{"compound": "Rh(111) + 16.1 S/nm² (adsorbed on the bare surface)", "system": "reaction 1/2 S2(g) → S(surface), in-plane supercell area: 0.75 nm2", "method": "RPBE//r2SCAN+rVV10", "remark": "r2SCAN+rVV10 missed its lab check; a rebuilt layer, which a real surface needn't reach; r2SCAN+rVV10's magnetism here may be an artefact", "mean reaction energy between zero coverage and this coverage [eV]": -1.44, "ΔE_r averaged over the coverage interval starting at 12.1 nm⁻² and ending at this coverage [eV]": -1.17}
{"compound": "the reaction Ni(CO)3* → Ni(CO)2* + CO* on Al-terminated NiAl(100)", "method": "RPBE//rev-vdW-DF2", "remark": "this method puts whole depositions too far uphill", "reaction energy at infinite separation of the adsorbed species [eV]": -1.16}
{"compound": "cubic Sc2O3", "system": "V_Sc-mediated Fe_Sc diffusion, path: the lowest for long-range travel, charge -3", "method": "PBEsol", "remark": "a rival form or path lies close; the supercell may bias an open shell's anisotropy; not checked against measurements", "dE_m/dε for in-plane biaxial strain, (001) plane (ε > 0 in tension, min. over orientations) [meV/%]": -40, "highest slope of migration energy vs. tensile biaxial strain in the (001) plane among hop orientations [meV/%]": 123, "lower limit over orientations of the slope of hopping barrier versus tensile strain, uniaxial loading along [110] [meV/%]": -59, "largest (most positive) strain coefficient of the migration energy among orientations, under uniaxial tension along [110] [meV/%]": 87}
{"compound": "α-cristobalite SiO2(101) with 4.9 single silanols per nm²", "system": "reaction O-Zr(NEtMe)3* + NH2 → O-Zr(NEtMe)2(NMeCHMe)* + NH3 (hydrogen abstraction by a radical; following O-H* + Zr(NEtMe)4 → O-Zr(NEtMe)3* + HNEtMe; the grafted Zr is bonded to one O and one OH of the surface), 1.63 nm² cell", "method": "r2SCAN+rVV10", "remark": "the saddle may be that of another motion; charges from the smooth valence density", "effective Bader charge at the TS geometry of the C atom taking part in the reaction [e]": 0.33, "effective Bader charge at the TS geometry of the H atom taking part in the reaction [e]": 0.08, "effective Bader charge at the TS geometry of the N atom taking part in the reaction [e]": -0.91}
{"compound": "baddeleyite (ZrO2)", "system": "(N_O–N_O) defect complex, minimum-energy configuration at every charge state", "method": "HSE06", "remark": "not checked against measurements", "ΔV_rel (q = +4, E_F = E_V) [Å³]": 9.7, "Ω_rel for q = +4 with E_F at the conduction-band minimum [Å³]": 7.4, "dΔE_f/dε for (001) in-plane biaxial strain (positive in tension), q = +4, ε_F = 0 at the VBM [meV/%]": -49, "strain derivative of the defect formation energy under uniaxial tension along [100], charge state +4, Fermi level at the VBM [meV/%]": 55}
{"compound": "clean TiN(100)", "system": "one impact of a neutral 5 eV O atom, incidence along the surface normal, lateral distance 1.08 Å to an N at the top and 1.12 Å to a Ti 0.2 Å below the top, slab temperature 0 K", "method": "r2SCAN", "remark": "not checked against measurements; one trajectory, not a mean", "net reaction energy of the O impact, relaxed slab with O and all ejecta at rest, against the untouched slab and free projectile [eV]": -6.03}
{"compound": "amorphous In-Ga-Zn oxide (In:Ga:Zn = 4:1:1)", "system": "In atom (with a share of the trapped electrons; neighbours O at 2.15, 2.18, 2.24, 2.27 and 2.30 Å; nearest metal In at 2.86 Å; 3.89 Å from the defect) at interstitial H (charge -1; as a hydroxyl; nearest metals Zn at 2.4 Å, In at 2.6 Å, In at 2.7 Å, In at 3.0 Å and In at 3.3 Å)", "method": "r2SCAN", "remark": "such values missed their lab check, which had only other elements; a learned potential made the glass; metals trap two of the electrons, and in HSE06 such forms are almost never as stable as charge +1; includes a lasting rearrangement of the glass; the sign means little, as η is near 1", "indium-115 quadrupolar coupling C_Q [MHz]": 64, "EFG asymmetry parameter η": 0.80}
{"compound": "monoclinic HfO2", "system": "(Ba_Hf–V_O) defect complex, charge -1, spin 1/2, on the O site with 3 Hf at a mean 2.08 Å, about C1 symmetry, nucleus: Hf with 6 O at 1.99 to 2.24 Å, 3.59 Å from the atom with the most spin", "method": "r2SCAN on HSE06 geometries", "Voronoi spin population of the atom [electrons]": 0.212}
{"compound": "SiO2/Si0.75Ge0.25(110) strained to Si", "system": "interstitial H (charge -1; 0.1 Å into the Si0.75Ge0.25 from the interface; nearest its centre are H at 0.0 Å, Si at 1.5 Å and O at 2.3 Å) in a stack", "method": "PBEsol on HSE06 geometries", "remark": "atoms' shifts narrowly missed their lab check; one small model of the interface", "Si 2p ΔBE due to the defect (initial state, single atom, r = 3.2 Å from the defect centre) [eV]": -0.40, "O 1s ΔBE due to the defect (initial state, single atom, r = 3.2 Å from the defect centre) [eV]": -0.25, "O 1s ΔBE due to the defect (initial state, single atom, r = 3.3 Å from the defect centre) [eV]": -0.23, "defect-induced Si 2p BE shift without final-state effects (one atom 3.4 Å from the defect center, lower signed value of the 2 site types there) [eV]": -0.62, "initial-state Si 2p core-level shift (CLS) in binding energy due to the defect for a single atom at 3.4 Å from its centre (higher in value of 2 inequivalent sites there) [eV]": -0.21, "O 1s ΔBE due to the defect (initial state, single atom, r = 3.6 Å from the defect centre) [eV]": -0.33}
{"compound": "amorphous InGaZnO4 with 6.9 OH/nm²", "system": "band of the Ga-O stretch of OH bonded to Ga (one mode per cell) at the reacting site after the step O-SiH2(NEt2)* + H2O → O-SiH2(OH)* + HNEt2 (earlier: SiH2(NEt2)2 binds at O-H and loses NEt2 as HNEt2), slab model with a cell area of 1.2 nm²", "method": "r2SCAN+rVV10", "remark": "not checked against measurements; one small patch, and a learned potential made the glass; the product may have lower forms", "infrared intensity I_⊥ (per cell, field perpendicular to the surface plane) [km/mol]": 12}
{"compound": "W", "space_group": "Pm-3n, cubic", "system": "Ag diffusion by exchange with a vacancy, occupying the W lattice site, associated with a missing W atom", "method": "r2SCAN", "net atomic charge of Ag from Bader analysis, lowest-energy state [e]": -0.77, "μ(Ag) in the lowest-energy state [μ_B]": 0, "defect relaxation volume in the ground state [Å³]": -6.6, "d_min(Ag-W) in the lowest-energy configuration [Å]": 2.79}
{"compound": "a single Al adatom at a B step (with a triangular microfacet) of Ag(111)", "method": "r2SCAN+rVV10", "remark": "this method missed its lab check on barriers; the adatom is metastable, as it's lower once it enters or rearranges the surface", "activation energy for adatom hopping on the upper terrace [eV]": 0.038, "step-edge diffusion barrier (hopping along the step's foot) [eV]": 0.279, "step-descent barrier by hopping, from the upper step edge [eV]": 0.429, "Ehrlich–Schwoebel barrier for hopping (step-descent saddle energy minus terrace saddle energy) [eV]": 0.381, "push-out barrier for step descent, from the upper edge [eV]": 0.001, "Schwoebel barrier for exchange at the step edge (descent saddle less terrace saddle) [eV]": -0.046}
{"compound": "clean (0001) surface of ruthenium", "system": "band of the skeletal bend at N bonded to two C and two Ru (mixed with the skeletal bend at Ru bonded to N and 9 Ru; torsion of CH3 bonded to N; the lower in wavenumber of 2 such; one mode per cell) at the reacting site after the step Ta(NMe2)5 → Ta(NMe2)4* + NMe2*, slab model with a cell area of 1.0 nm²", "method": "rev-vdW-DF2", "remark": "not checked against measurements; the product may have lower forms", "infrared intensity I_⊥ (per cell, field perpendicular to the surface plane) [km/mol]": 0.7}
{"compound": "beta-Ga2O3 (010) (clean surface)", "system": "surface Ga atom (bonded to 3 O, and to Cl of the adsorbate; 0.1 Å below the adsorbate-free surface's top heavy atom; one of 2 alike) beside reacted MoO2Cl2 (split into ClMoO2 (on Ga and O) and Cl (on Ga)), adsorbed at an areal density of 0.73/nm²", "method": "r2SCAN+rVV10", "remark": "the surface is metastable, as it has a lower form; other products may be lower", "distance from Ga to its nearest bonded O neighbour [Å]": 1.81, "longest Ga–O bond length [Å]": 1.86, "bond length between surface Ga and adsorbate Cl [Å]": 2.41}
{"compound": "bilayer of GaSe-type GaInSe2 (Se-Ga-In-Se from the bottom) sliding from AbbA BaaB to AbbA CbbC stacking", "system": "atomic planes listed from the bottom, A/B/C for anions and a/b/c for cations", "method": "r2SCAN+rVV10", "remark": "not checked against measurements", "magnitude of the electrostatic potential step across a lone GaSe-type GaInSe2 layer on this lattice [V]": 0.255, "change in the electrostatic potential jump, upper minus lower vacuum [mV]": -9.7, "out-of-plane 2D switchable polarisation (magnitude of ΔP_z/2) [pC/m]": 0.043, "interlayer binding energy (in AbbA BaaB stacking) [meV/Å²]": 14.78}
{"compound": "amorphous Ga-Zn oxide (Ga:Zn = 1:5)", "system": "Ga atom (bonded to 4 O at 1.83 to 1.88 Å), defect-free, quenched sample 5", "method": "HSE06 on r2SCAN geometries", "remark": "such values missed their lab check; a learned potential made the glass; the sign means little, as η is near 1", "gallium-71 quadrupolar coupling C_Q [MHz]": -8.4}